First-principles data

* zinc-blende gallium monoarsenide in F-43m, Mn replacing Ga (MnGa), charge 0, spin 2, about C3v symmetry, nucleus: Ga with 4 As at 2.43 to 2.46 Å, 4.04 Å from the atom with the most spin, mean of 6 alike: PBEsol on HSE06 geometries (remark: the isotropic part lacks core polarization) isotropic ⁶⁹Ga hyperfine coupling a 22.4 MHz, axial ⁶⁹Ga hyperfine coupling b (A∥ = a + 2b) 0.91 MHz
* Al3Sc in Pm-3m, randomly placed Si atoms on Al sites, 2.9 per 100 lattice sites, or 4% of the Al sites: GGA-PBEsol shortest distance from Si to the nearest Si 3.02 Å, shortest distance from Si to the nearest Sc 2.78 Å, shortest distance from Si to the nearest Al 2.81 Å, shortest distance from Sc to the nearest Sc 3.85 Å, shortest distance from Sc to the nearest Al 2.81 Å, shortest distance from Al to the nearest Al 2.83 Å
* F- and NH-terminated amorphous Si3N4 (4.3 and 4.3 per nm², respectively), surface Si atom (bonded to 4 N, and to N of the adsorbate; 1.5 Å below the adsorbate-free surface's top heavy atom) beside intact adsorbed HNMe2, coverage 0.86 per nm²: HSE06 ΔSCF on r2SCAN+rVV10 geometries (remark: its lab check passed, but had no case like this; one small patch, and a learned potential made the glass; the surface is metastable, as it has a lower form) core-level Si 2p3/2 binding energy (from the vacuum level of the adsorbate-free surface, calibrated to one measured line) 107.14 eV, core-level Si 2p3/2 binding-energy shift (relative to the substrate's own line) 0.05 eV
* HfN (hafnium(III) nitride) in Fm-3m, vacancy-assisted K migration, on Hf's site, paired with a vacancy of Hf: PBEsol on r2SCAN geometries (remark: not checked against measurements) solute-vacancy binding energy (positive if they attract) 0.03 eV
* amorphous indium zinc oxide with an atomic In:Zn ratio of 2:1, In atom (bonded to 5 O and 1 H; to 5 O without the defect; 2.03 Å from the defect) at interstitial H (charge -1; as H on metal; nearest metals In at 1.9 Å, In at 2.0 Å, Zn at 2.5 Å, Zn at 2.8 Å and In at 3.0 Å): HSE06 on r2SCAN geometries (remark: such values missed their lab check, which had only other elements; a learned potential made the glass; usually not the lowest form at this charge) quadrupole coupling C_Q of ¹¹⁵In 139 MHz
* Th diffusion along the coincidence interface of Ir(111) with N-terminated wurtzite AlN(000-1), matched at 4:3 surface cells, rotated by 30°, AlN strained by 1% and 1%: GGA-PBEsol (remark: the same calculation in r2SCAN missed its lab check; an idealized interface; may depend on the cell's width) activation energy including any defect formation (along [-101]) 2.74 eV, activation energy including any defect formation (along [1-21]) 2.74 eV, activation energy in the easiest direction minus the bulk's -0.64 eV, activation energy in the easiest direction minus the bulk's, plus the segregation energy -4.99 eV
* Mg3CdTe4 in P-43m, Al on Cd's site, an ordered alloy: DD-RSH-CAM distance from the Al atom to its nearest neighbour, Te (charge +1) 2.63 Å, displacement of the Al atom from the lattice site (charge +1) 0.01 Å
* the reaction CH3I* → CH3* + I* on Si-terminated ZrSi2(021) (axes c < a < b): rev-vdW-DF2 (remark: this method missed its lab check) activation barrier from the adsorbed reactant 0.66 eV, energy of the transition state relative to the gas-phase reactant -0.08 eV
* W(110) (clean surface), F atom (bonded to H, and to W of the surface) of intact adsorbed HF, coverage 0.88 per nm²: r2SCAN+rVV10 (remark: at best metastable, as a reacted form is lower) bond length F-H 0.96 Å, bond length F-W (to the surface) 2.38 Å, height above the adsorbate-free surface's top heavy atom 2.4 Å
* adsorption of F2 on fluorinated anatase TiO2(101) bearing 5.2 terminal and 5.2 bridging F per nm², coverage 0.86 per nm², intact: RPBE-D3//r2SCAN+rVV10 (remark: not checked against measurements; at best metastable, as a reacted form is lower in r2SCAN+rVV10) adsorption energy (negative if bound) -0.05 eV
* amorphous Ga2O3, O atom (bonded to 3 Ga; 3.87 Å from the defect) at interstitial H (charge -1; as a hydroxyl; nearest metals Ga at 2.4 Å, Ga at 2.4 Å, Ga at 2.6 Å, Ga at 2.6 Å and Ga at 2.6 Å): r²SCAN (remark: such values missed their lab check; a learned potential made the glass; metals trap two of the electrons; includes a lasting rearrangement of the glass) quadrupole coupling C_Q of ¹⁷O 6.07 MHz, field-gradient asymmetry η 0.10
* h-boron nitride in P6_3/mmc, Be replacing B next to Si replacing B (BeB–SiB), at the measured lattice, charge 0, atom: Be with 3 N at 1.54 to 1.56 Å, part of the defect: r2SCAN ΔSCF (remark: such values missed their lab check, which had only other elements; functionals differ on Be's initial-state shifts) initial-state part of the Be 1s shift (relative to Be on B's site at charge -1) 1.22 eV, final-state (screening) part of the Be 1s shift (relative to Be on B's site at charge -1) -0.02 eV
* adsorbed CH3 on Ir(111) with preadsorbed PF3 at 2.9 per nm², 1.03 nm² cell: RPBE//rev-vdW-DF2 (remark: the same calculation in rev-vdW-DF2 missed its lab check on clean surfaces) adsorption energy (negative if bound) -1.74 eV, change in adsorption energy from the clean surface (positive if weaker) -0.05 eV
* initially bare α-MoO3(010), after replacing 5.4 O per nm² by S, reaction O(surface) + 1/2 S2(g) → S(surface) + 1/2 O2(g), 1.29 nm² cell: RPBE//r2SCAN+rVV10 (remark: not checked against measurements; the slab may be too thin) mean reaction energy (from zero up to this coverage) 1.67 eV
* MoP (molybdenum monophosphide) in P-6m2, vacancy-assisted Li migration, on Mo's site, paired with a vacancy of Mo: RPBE on r2SCAN geometries (remark: not checked against measurements; a structure wasn't relaxed in its final electronic state) solute-vacancy binding energy (positive if they attract) 0.13 eV
* amorphous gallium zinc oxide with an atomic Ga:Zn ratio of 1:1, Ga atom (bonded to 4 O at 1.83 to 1.86 Å) (the lower in coupling of 2 such), defect-free, quenched sample 6: HSE06 on r2SCAN geometries (remark: such values missed their lab check; a learned potential made the glass) quadrupole coupling C_Q of ⁷¹Ga -9.1 MHz
* Ni substituting for Ti at the (131) twin boundary in C54 TiSi2, 1.37 solute atoms per nm², with a the shortest axis and c the longest: PBEsol + Landauer transport (remark: the same calculation in r2SCAN missed its lab check on pure metals' clean boundaries; may not be converged) specific resistance added to the clean boundary's 0.19 fΩ m², specific resistance 2.11 fΩ m², mean electron reflection probability 56.7 %, Landauer conductance per area 0.2694 ×10¹⁵ S/m²
* short-circuited TiN(111)/Hf0.5Zr0.5O2(001)/TiN(111) capacitor with a polar Pca2_1 film and N-terminated electrodes, 8 cation planes thick, ordered alloy, rock-salt TiN strained to fit the film, abrupt single-domain model, polarization counted from cubic fluorite, with 1/2 O removed for each outermost cation at its top interface, polarized away from the top interface, planes counted from the interface that the polarization points away from: r2SCAN+rVV10 (remark: not checked against measurements) out-of-plane polar cation-anion offset in cation plane 2 0.36 Å, out-of-plane polar cation-anion offset in cation plane 3 0.37 Å, out-of-plane polar cation-anion offset in cation plane 4 0.38 Å, out-of-plane polar cation-anion offset in cation plane 5 0.38 Å, out-of-plane polar cation-anion offset in cation plane 6 0.40 Å, out-of-plane polar cation-anion offset in cation plane 7 0.41 Å
* zinc-blende CdTe in F-43m, vacancy of Te next to a vacancy of Te, charge 0: r²SCAN Bader charge of Cd (one atom 1.4 Å from the defect's centre) 0.27 e, Bader charge of Te (mean over 2 atoms 3.2 Å from the defect's centre) -0.62 e, Bader charge of Cd (mean over 2 atoms 3.8 Å from the defect's centre) 0.38 e, Bader charge of Cd (one atom 3.9 Å from the defect's centre) 0.42 e, Bader charge of Cd (mean over 2 atoms 4.4 Å from the defect's centre) 0.56 e, Bader charge of Cd (mean over 2 atoms 5.1 Å from the defect's centre) 0.59 e
* CHCHCH adsorbed on Al/Cu-terminated θ-CuAl2(101): rev-vdW-DF2 (remark: this method missed its lab check; the surface itself rearranges) formation energy (against CH4(g) and H2(g)) 3.67 eV
* tetragonal P42/nmc phase of Hf0.5Zr0.5O2 with 3.12% of the O sublattice left vacant without charge compensation, clamped to the polar phase's (111) plane at 0% biaxial strain, in its own lowest orientation, one quasi-random Hf16Zr16O62 cell: LDA (remark: the same calculation in r2SCAN+rVV10 missed its lab check) energy relative to the polar Pca21 film 32.2 meV per formula unit
* first intermediate in the aqueous cleavage of the Ge-Ge bond of Ge(OGeH3)(GeH3)2-GeH3 (a cluster model of germanium under its native oxide) by water, 3 further explicit waters, in pure water, associative path; at this point: adduct: B3LYP-D4/C-PCM Ge-Ge distance (bond to the leaving group) 2.600 Å
* (110) MgF2 surface, reaction Mg(NMe3)* + 2 F* → Mg vacancy + MgF2(NMe3)(g) at a top Mg atom (originally bonded to 5 F), 1.58 nm² cell: rev-vdW-DF2//r2SCAN+rVV10 (remark: not checked against measurements) desorption energy of the etch product 5.40 eV
* (101)-oriented alpha-cristobalite SiO2 with 4.9 Q3 Si-OH surface sites per nm², band of the bend of CH bonded to two O (mixed with the O-C stretch of CH bonded to two O; the higher in wavenumber of 2 such; one mode per cell) at the reacting site after the step O-HfCl3* + HCOOH → O-HfCl2(O2CH)* + HCl (earlier: HfCl4 binds at O-H and loses Cl as HCl), 1.6 nm² cell: rev-vdW-DF2 (remark: such values missed their lab check in r2SCAN+rVV10; the product may have lower forms) harmonic wavenumber 1266 cm-1